compound; symmetry; system; functional; calculated lowest direct band-gap energy E_dir [eV]
ordered Ga₀.₂₅Sc₀.₅In₀.₂₅N; #10; -; GGA-PBEsol; 1.792
Ta₄SrO₁₁; #182; at 8 GPa; HSE06 hybrid DFT; 5.363
HgZn₂SSe₂; #36; -; HSE06 hybrid DFT; 1.778
TaTiScO₆; #163; -; DD-r2SCANH; 5.128